{"formula": "C15H18F2O4", "sg": "P2_1, monoclinic", "xc": "r²SCAN+rVV10 shifted to the HSE06 gap", "onset of direct absorption at 1 per μm [eV]": 5.70, "calculated onset above band gap [eV]": 0.06, "onset of direct absorption at 10 per μm [eV]": 5.80, "direct absorption at 589 nm [per μm]": 0.00, "efficiency of an ideal solar cell 0.5 μm thick by direct absorption [%]": 0.0}
{"formula": "HfZrO4", "sg": "I41md", "xc": "r²SCAN shifted to the HSE06 gap", "onset of direct absorption at 1 per μm [eV]": 6.01, "calculated onset above band gap [eV]": 0.08, "onset of direct absorption at 10 per μm [eV]": 6.26, "direct absorption at 589 nm [per μm]": 0.00, "efficiency of an ideal solar cell 0.5 μm thick by direct absorption [%]": 0.0}
{"formula": "Cr2EuRbO8", "sg": "C2/m, monoclinic", "xc": "r²SCAN shifted to the HSE06 gap", "onset of direct absorption at 1 per μm [eV]": 3.39, "calculated onset above band gap [eV]": 0.04, "onset of direct absorption at 10 per μm [eV]": 3.93, "direct absorption at 589 nm [per μm]": 0.00, "efficiency of an ideal solar cell 0.5 μm thick by direct absorption [%]": 1.5}
{"formula": "C14H26Cl8Cu2N4O2", "sg": "P-1, triclinic", "xc": "r²SCAN+rVV10 shifted to the HSE06 gap", "onset of direct absorption at 1 per μm [eV]": 3.31, "calculated onset above band gap [eV]": 0.00, "onset of direct absorption at 10 per μm [eV]": 3.35, "direct absorption at 589 nm [per μm]": 0.00, "efficiency of an ideal solar cell 0.5 μm thick by direct absorption [%]": 1.3}
{"formula": "C10H10Cl6OZr", "sg": "P-1, triclinic", "xc": "r²SCAN+rVV10 shifted to the HSE06 gap", "onset of direct absorption at 1 per μm [eV]": 3.71, "calculated onset above band gap [eV]": 0.03, "onset of direct absorption at 10 per μm [eV]": 3.78, "direct absorption at 589 nm [per μm]": 0.00, "efficiency of an ideal solar cell 0.5 μm thick by direct absorption [%]": 0.5}
{"formula": "TlK4I5", "sg": "I4/m, tetragonal", "xc": "r²SCAN+rVV10 shifted to the HSE06 gap", "onset of direct absorption at 1 per μm [eV]": 4.10, "calculated onset above band gap [eV]": 0.02, "onset of direct absorption at 10 per μm [eV]": 4.10, "direct absorption at 589 nm [per μm]": 0.00, "efficiency of an ideal solar cell 0.5 μm thick by direct absorption [%]": 0.0}
{"formula": "MnCu2Tl2Br6", "sg": "C2/m, monoclinic", "xc": "r²SCAN+U+rVV10 shifted to the HSE06 gap", "onset of direct absorption at 1 per μm [eV]": 3.44, "calculated onset above band gap [eV]": 0.21, "onset of direct absorption at 10 per μm [eV]": 3.91, "direct absorption at 589 nm [per μm]": 0.00, "efficiency of an ideal solar cell 0.5 μm thick by direct absorption [%]": 1.5}
{"formula": "Au2Se4O11", "sg": "C2/c, monoclinic", "xc": "r²SCAN shifted to the HSE06 gap", "onset of direct absorption at 1 per μm [eV]": 3.31, "calculated onset above band gap [eV]": 0.32, "onset of direct absorption at 10 per μm [eV]": 3.46, "direct absorption at 589 nm [per μm]": 0.00, "efficiency of an ideal solar cell 0.5 μm thick by direct absorption [%]": 2.0}